Within RPBE//r2SCAN+rVV10, the reaction Zr(SCH3)4* → Zr vacancy + Zr(SCH3)4(g) at a top Zr atom (originally bonded to 6 F; already out on the surface, 6.4 Å from its lattice site) on ZrO<sub>2</sub>(-111) (monoclinic, fluorinated surface, 18.0 F/nm²) (reconstructed surface, 1.33 nm² cell) (remark: not checked against measurements; a state may be metastable; includes a rearrangement of the surface; the surface has many rebuilt forms, and lower ones may exist; the surface is metastable, as it has a lower form) is found to have a desorption energy of the etching product of 0.41 eV.
Within HSE, a lithium substitutional on silicon in α-Si<sub>3</sub>N<sub>4</sub> (Wyckoff 6c, CN = 4 (N), d<sub>avg</sub> = 1.74 Å) (remark: this charge state isn't settled) is found to have a nearest-neighbour Li–N distance, charge state +1 of 1.91 Å and an off-center displacement of Li (charge state +1) of 1.31 Å.
Interstitial Cu in ferroelectric LiTaO3 (space group R3c) was studied in r²SCAN (remark: the guest may have taken a host atom's site), where its nearest-neighbour Cu–O distance, charge state +3 equals 2.00 Å, its nearest-neighbour Cu–O distance, charge state +2 equals 1.97 Å and its nearest-neighbour Cu–O distance, charge state +1 equals 1.96 Å.
Within ωB97M-V/SMD//B3LYP-D4, the aqueous cleavage of the In-P bond of In(OH)2(H2O)-PH2 (a cluster model of InP) by water (no further explicit waters, etchant at 1 mol/L, hydrolysis) (remark: this method missed its lab check; includes the metal's uptake of water; the metal may hold too few waters) is found to have an electronic energy of the first transition state relative to the separated reactants (2 H transfers) of 85.6 kJ/mol, an electronic energy of the intermediate relative to the separated reactants (with the bond whole and no new group other than water on the metal) of 16.5 kJ/mol and an electronic energy ΔE of the second TS (rupture of the In–P bond) measured from the separated reactants of 32.1 kJ/mol.
A complex of a germanium substitutional on zirconium and an oxygen interstitial in monoclinic ZrO<sub>2</sub> (charge 0, at a 4-fold site of O, C1 symmetry, local vibrational mode: the only one, mainly a stretch of O-O) was studied in PBEsol at r2SCAN's lattice (remark: its lab check passed, but had no case like this; the structure may be metastable in r2SCAN), where its harmonic vibrational frequency equals 934 cm⁻¹.
adsorbed Si<sub>2</sub>Cl<sub>6</sub> on β-Ga<sub>2</sub>O<sub>3</sub>(010) after fluorination to 2.9 terminal plus 8.7 bridging F per nm² (non-dissociative adsorption, θ = 0.73 nm⁻²) was studied in r2SCAN+rVV10 (remark: the surface is metastable, as it has a lower form), where its net Bader charge of the adsorbate equals 0.27 e and its E<sub>vac</sub>(after adsorption) − E<sub>vac</sub>(before adsorption) equals -0.27 eV.
Within LAK with a full core hole on r2SCAN geometries, an O atom (neighbours Ga at 1.82 Å (which has 4 O), Ga at 1.96 Å (5 O), In at 2.09 Å (5 O)) in amorphous indium gallium zinc oxide with an atomic ratio of In:Ga:Zn = 4:2:3 (defect-free, melt-quenched sample 5, broadened by 1 eV, energy scale aligned to the experimental peak of ZnO) (remark: such values missed their lab check; a learned potential made the glass) is found to have an O K-edge absorption onset at a cross section of 0.25 Mb of 532.15 eV, an O K-edge XAS centroid (528–548 eV) of 538.44 eV, an energy of the 1st of 2 peaks in the oxygen K-edge X-ray absorption spectrum of 534.9 eV and an O K-edge photoabsorption peak location (no. 2 of 2) of 538.5 eV.
thermal ALD TiSi<sub>2</sub> from TiF<sub>4</sub> + Si<sub>2</sub>H<sub>6</sub> (in that order) on Si/Ti-terminated C54-TiSi<sub>2</sub>(131), a < b < c convention (doses: 10 Pa for 2 s then 100 Pa for 10 s, with 5 s purges) was studied in a mean-field microkinetic model on RPBE//rev-vdW-DF2 (worse than guessing on published processes) (remark: this model missed its lab check; some by-products' volatility is assumed; saturation is unsure, as dense layers rebuild the surface; no growth of TiSi2; that may be false, as this functional puts deposition too far uphill), where its net areal density of Si atoms added per cycle at 100 °C equals 0.00 atoms/nm², its net areal density of Ti atoms added per cycle at 100 °C equals 0.00 atoms/nm², its net areal density of Si atoms added per cycle at 200 °C equals 0.00 atoms/nm², its net areal density of Ti atoms added per cycle at 200 °C equals 0.00 atoms/nm², its net areal density of Si atoms added per cycle at 300 °C equals 0.00 atoms/nm² and its net areal density of Ti atoms added per cycle at 300 °C equals 0.00 atoms/nm².